- Lu2S3 [Pnma]: PBE volume per atom 20.5 Å^3/atom
- YC4 [Pbam]: PBE volume per atom 10.2 Å^3/atom